r2SCAN predicts that Sc₂MgAl [P4/mmm, #123] has a colour parameter L* of 79, an a* of 0.00, a CIELAB b* (+ yellow, − blue) of 3 and a chroma C* of 3.